formula	space group	case	method	remark	result
the reactant complex of the gas-phase addition WOCl4 + NH3 → W(NH2)(OH)Cl4	-	singlet	ωB97X-D3(BJ)	-	H–N distance (bond broken in the reaction) 1.02 Å; hydrogen-nitrogen bond order from Mayer analysis for the bond that the reaction breaks 0.95; W-N bond distance (bond that forms during the reaction) 2.27 Å; W-N MBO (bond formed on reaction) 0.50; H-O bond distance (bond that forms during the reaction) 2.63 Å; H-O MBO (bond formed on reaction) 0.00
amorphous Al2O3 with 7.2 OH per nm²	-	Mo(CO)6 adsorbed on a full inhibitor layer of benzotriazole (bound by benzotriazole + OH* → C6H4N3* + H2O; 3.6 per nm²), 1.11 nm² cell	ωB97M-V//r2SCAN+rVV10	not checked against measurements; one patch of a glass that a learned potential made; the slab has a lower form	molecular ΔE$_{ads}$ (negative for binding) -0.67 eV
hydroxylated (101) face of α-cristobalite SiO$_{2}$ with 4.9 OH nm⁻² present as single silanols	-	band of the antisymmetric C-H stretch of CH2 bonded to C and Si (mixed with the antisymmetric C-H stretch of CH2 bonded to two C; one mode per cell) at the reacting site after the step O-H* + Si(nPr)Cl3 → O-Si(nPr)Cl2* + HCl, 1.6 nm² per periodic cell	rev-vdW-DF2	not checked against measurements; the product may have lower forms	out-of-plane IR intensity per cell 0.3 km/mol
Σ67 (337)[1-10] symmetric tilt grain boundary in rock-salt TiC	-	-	RPBE	not checked against measurements	work of separation per unit area 3.55 J/m²
clean NiSi(010) (Pnma setting, b the shortest axis)	-	reaction BuSH → C4H9S* + H* (by C-H scission; BuSH = butanethiol), in-plane cell area 1.13 nm²	RPBE//r2SCAN+rVV10	r2SCAN+rVV10 missed its lab check on barriers; the slab has a lower form	energy barrier with respect to the adsorbed state 1.36 eV; E$_{TS}$ relative to the separated reactants 1.24 eV
fragmentation of an isolated S$_{2}$F$_{2}$ molecule into SF⁻ and SF upon electron attachment	-	parent molecule: disulfur difluoride	r2SCAN-D4//ωB97X-D3(BJ)	not checked against measurements	0 K thermochemical threshold energy 1.41 eV
diamond cubic Si	Fd-3m	Au on Si's site next to interstitial F, net spin 1 μB at charge +1 and 2 μB at charge 0	r²SCAN	it has rearranged away from the named sites; the spin is unsure; such barriers missed their lab check, and real ones can be far lower	electron capture barrier from Marcus theory (initial charge state +1) 0.94 eV
HF-mediated hydrolytic cleavage of the Si–Cl bond of SiCl(OH)$_{2}$-Cl in water	-	associative pathway, 3 additional explicit waters, etchant concentration 1 mol/L	LC-ωPBE-D3(BJ)/SMD//B3LYP-D4	this method missed its lab check; the change with temperature is unreliable	log₁₀(k$_{TST}$/s⁻¹) per bond (80 °C, [etchant] = 1 M) 3.7
NH$_{3}$(a) + O(a) → NH$_{2}$(a) + OH(a) on RuAl(100) (Al-terminated)	-	-	harmonic transition-state theory on optB88-vdW//rev-vdW-DF2	the same calculation in rev-vdW-DF2 missed its lab check on barriers	log10 of the reverse rate constant in s⁻¹ at 300 °C, per site at unit coverages 10.2
β-Si$_{3}$N$_{4}$	P6$_{3}$/m	(V$_\text{N}$ + Ti$_\text{Si}$) complex, charge 0, spin 1/2, on the N site with 3 Si at a mean 1.73 Å, about Cs symmetry, nucleus: Ti with 4 N at 1.91 to 2.75 Å, part of the defect and with the most spin	r2SCAN on HSE06 geometries	not checked against measurements	⁴⁷Ti QCC 20.5 MHz
reaction Pt(MeCp)* → Pt* + (MeCp)* on Pt(111)	-	-	optB88-vdW//rev-vdW-DF2	the same calculation in rev-vdW-DF2 missed its lab check	activation energy from the adsorbed reactant 0.71 eV
monoclinic HfO$_{2}$	-	As$_\text{O}$, defect charge +1, O site with CN = 3, host d(O–Hf) = 2.04–2.14 Å	r²SCAN	such values missed their lab check	initial-state ΔE$_{B}$(O 1s), defective minus perfect crystal, for a single atom 3.3 Å from the defect centre (lower signed value of 2 site types there) 0.03 eV; initial-state O 1s core-level shift (CLS, binding-energy scale) from pristine bulk for one atom in the shell 3.3 Å from the defect center, higher in value of the shell's 2 site classes 0.29 eV; initial-state O 1s core-level shift ΔE$_{B}$ with respect to the perfect crystal for the atom at 3.5 Å from the defect centre 0.17 eV; initial-state O 1s core-level shift ΔE$_{B}$ with respect to the perfect crystal for the atom at 3.8 Å from the defect centre 0.40 eV; initial-state O 1s core-level shift ΔE$_{B}$ with respect to the perfect crystal for the atom at 4.0 Å from the defect centre 0.35 eV; initial-state O 1s core-level shift ΔE$_{B}$ with respect to the perfect crystal for the atom at 4.2 Å from the defect centre 0.48 eV
gas-phase dissociative electron attachment e⁻ + SiH3(CH2Ph) → SiH2(CH2Ph)⁻ + H	-	-	ωB97M-V//ωB97X-D3(BJ)	not checked against measurements	0 K thermochemical threshold energy 2.41 eV
amorphous-phase In$_{2}$O$_{3}$	-	O atom (bonded to 4 In; 3.52 Å from the defect) at interstitial H (charge +1; as a hydroxyl; nearest metals In at 2.7 Å, In at 2.7 Å, In at 2.8 Å, In at 3.1 Å and In at 3.3 Å)	HSE06 on r2SCAN geometries	such values missed their lab check; a learned potential made the glass; includes a lasting rearrangement of the glass	¹⁷O quadrupolar coupling constant C_Q -2.55 MHz
monoclinic Ga$_{2}$O$_{3}$	-	C$_\text{O}$, 3-fold Ga-coordinated O site, mean distance 1.91 Å, total magnetic moment 0 μB for q = +4 and 1 μB for q = +3, metastable configuration for q = +4	DD-r2SCAN	it has rearranged away from the named sites; one charge is never the lowest (negative U); an unsure charge correction; the host also self-traps holes; such values missed their lab check	vertical emission energy for radiative capture of a hole by the defect in charge state +3 1.19 eV; E$_{abs}$ for hole photoemission to the valence band from q = +4 (vertical) 4.45 eV
Ru(0001)-(2×2) with 0.25 ML of O in hcp sites	-	C atom (bonded to 3 H and C; one of 3 alike) of intact adsorbed AlEt3, areal coverage of 0.99 per square nanometer	r2SCAN on r2SCAN+rVV10 geometries	-	ground-state partial charge on C from Bader analysis -0.04 e; final-state Bader charge of C, including the core-hole charge -1.09 e; adsorbate's uptake of Bader electrons in response to core ionisation (overstates the charge transfer) 0.42
gas-phase reaction TeMe(SMe) → TeMe + SMe	-	-	ωB97M(2)//PBE0-D3(BJ)	not checked against measurements; spin-orbit coupling is treated only roughly	BDE at 298 K 211.5 kJ mol⁻¹
gas-phase ion-pair formation e⁻ + GeH3(OtBu) → GeH2(OtBu)⁺ + H⁻ + e⁻	-	-	ωB97M-V//ωB97X-D3(BJ)	not checked against measurements	0 K thermochemical threshold energy 9.64 eV
BiRe$_{2}$O$_{6}$	C2/c	r2SCAN-relaxed structure, b < c < a	r2SCAN + Boltzmann transport with a constant mean free path	this method missed its lab check; so anisotropic that a polycrystal's value can lie far from the mean	295 K ordinary Hall coeff. (low field, avg. over directions, − for electrons, + for holes) -7.52 ×10⁻¹⁰ m³/C
wurtzite AlN co-doped with Ca (8.33% of cation sites) and Si (8.33% of cation sites)	-	Al$_{40}$Ca$_{4}$Si$_{4}$N$_{48}$ SQS (one configuration), (0001) film strained biaxially by +2%, homogeneous +P to -P or reverse switching through the layered hexagonal structure	LDA	not checked against measurements	polarization reversal barrier 277.1 meV per formula unit; E$_{reversed}$ − E$_{initial}$ (dopants fixed in place) 2.7 meV per formula unit; spontaneous polarisation along c, taken as half the switched charge 123.7 μC cm⁻²
hydrolysis in liquid water of the Si–O linkage of a Si(CH$_{3}$)(OH)$_{2}$-OSiH$_{3}$ cluster representing a low-dielectric-constant organosilicate	-	neat H₂O, associative path, 3 added explicit H₂O	LC-ωPBE-D3(BJ)/SMD//B3LYP-D4	this method missed its lab check; in ωB97M-V/SMD it lies below a neighboring minimum, so is no barrier from that side	free energy of TS1 with respect to the isolated reactants at 25 °C (Si–O formation with 2 H transfers) 101.8 kJ mol⁻¹; ΔG(separated reactants → TS2) for Si–O bond cleavage with transfer of hydrogen at 25 °C 101.3 kJ mol⁻¹
CrOBr$_{2}$⁻ + Br dissociation channel of electron attachment to an isolated CrOBr$_{3}$ molecule	-	-	ωB97M-V//ωB97X-D3(BJ)	not checked against measurements; unsure, as CCSD(T) disagrees	0 K thermochemical threshold energy -1.85 eV
unsupported AlN(100) film (NaCl structure, Fm-3m, 4 cation layers)	-	zero adsorbate coverage	r2SCAN+rVV10	not checked against measurements	ECoN in cation layer 1 from the surface (mean of both sides) 5.0; ECoN in cation layer 2 from the surface (mean of both sides) 6.0
CHNH(ads) → HCN(ads) + H(ads) on NiAl(110) with mixed Al/Ni termination	-	-	harmonic transition-state theory on rev-vdW-DF2	this method missed its lab check on barriers	decadic logarithm of the forward rate coefficient in s⁻¹ at 200 °C 0.1; decadic logarithm of the forward rate coefficient in s⁻¹ at 300 °C 2.4; decadic logarithm of the forward rate coefficient in s⁻¹ at 400 °C 4.1; log10 of the reverse rate constant in s⁻¹ at 300 °C, per site at unit coverages 2.5
free-standing ($\bar{1}$01) slab of monoclinic (P21/c) ZrO$_{2}$ with 8 cation layers	-	HCl coverage of 3 per 35 Å² on each side	PBEsol on r2SCAN+rVV10 geometries	not checked against measurements	surface energy γ (mean of both faces, relative to the crystal and free HCl at 0 K) -0.37 J/m²; ΔE vs. bulk m-phase (P21/c) and free HCl at 0 K -101.6 meV per cation; E$_{ads}$ per HCl on the clean slab (negative if exothermic) -1.258 eV
reaction of the H$_{2}$PO$_{4}$⁻ anion with Si(OSiH$_{3}$)$_{2}$(OH)–OSiH$_{3}$ (model compound for SiO$_{2}$) that cleaves the Si–O linkage in water	-	associative pathway, 3 additional explicit waters, etchant concentration 1 mol/L	ωB97M-V/SMD//B3LYP-D4	this method missed its lab check	ΔG of the reactant complex vs. separated reactants (25 °C) 8.5 kJ mol⁻¹; relative Gibbs energy of TS1 (Si-O formation, 25 °C, separated reactants taken as zero) 42.2 kJ mol⁻¹; free energy of the adduct intermediate relative to the isolated reactants at 25 °C 33.9 kJ mol⁻¹; ΔG(separated reactants → TS2) for Si–O bond cleavage with transfer of hydrogen at 25 °C 58.1 kJ mol⁻¹; ΔG(separated reactants → product complex) at 25 °C 22.3 kJ mol⁻¹
gas-phase reaction between MoOCl$_{4}$ and BH$_{3}$ yielding the addition product MoH(BH$_{2}$O)Cl$_{4}$	-	-	transition-state theory with Eckart tunneling on PBE0-D3(BJ)//ωB97X-D3(BJ)	not checked against measurements; one step's saddle wasn't found in DFT; may be far slower at low pressure	decadic logarithm of the reaction rate constant in cm³ per molecule per second at 100 °C in the high-pressure limit -13.3; decadic logarithm of the reaction rate constant in cm³ per molecule per second at 200 °C in the high-pressure limit -13.2; decadic logarithm of the reaction rate constant in cm³ per molecule per second at 300 °C in the high-pressure limit -13.1; decadic logarithm of the reaction rate constant in cm³ per molecule per second at 400 °C in the high-pressure limit -13.0
Si$_{3}$Ge (P-4m2) containing 1.5×10²¹ C atoms/cm³ in place of 12.5% of the Ge atoms	-	chemically ordered alloy, periodic neutral impurities, r2SCAN lattice of the undoped host, spin-orbit coupling neglected	HSE06 on r2SCAN geometries	not checked against measurements	CB velocity ratio (doped/undoped, corrected for zone folding, at the E$_{F}$ expected for 1 e⁻ per dopant) 0.95; spectral weight of the unfolded conduction band at the level corresponding to one electron per dopant 89 %; C-projected weight of the conduction band at the E$_{F}$ expected for one electron per dopant 3.6 %; conduction-band character from the original atom on the dopant site before substitution, at the one-electron-per-dopant Fermi level 4.5 %
the reaction CH2COH* → CHCOH* + H* on Ni(111)	-	-	harmonic transition-state theory on rev-vdW-DF2	this method missed its lab check on barriers; the saddle is mainly another motion than the bond's breaking	decadic logarithm of the forward rate coefficient in s⁻¹ at 200 °C 10.8; decadic logarithm of the forward rate coefficient in s⁻¹ at 300 °C 11.1; decadic logarithm of the forward rate coefficient in s⁻¹ at 400 °C 11.4; log10 of the reverse rate constant in s⁻¹ at 300 °C, per site at unit coverages 4.9
monoclinic (P21/c) ZrO2 with Al on 9.38% of the cation sites and V on 9.38% of the cation sites	-	stress-free, one quasi-random Zr26Al3V3O64 cell	r2SCAN+rVV10	-	effective coordination of O atoms 2.9; mean bond length of oxygen atoms 2.045 Å
gas-phase dissociative ionization e⁻ + GaMe(NMe3) → Ga(NMe3) + CH3⁺ + 2 e⁻	-	-	r2SCAN-D4//ωB97X-D3(BJ)	not checked against measurements	0 K thermochemical threshold energy 12.58 eV
one As atom in Mo(111) (substitutional site, top surface layer)	-	-	rev-vdW-DF2	-	height of As relative to the top atomic plane of the clean surface 0.14 Å; distance of As from the ideal lattice position 0.14 Å; shortest d(As–Mo) 2.64 Å; Bader charge on As -0.63 e; maximum host-atom displacement 0.06 Å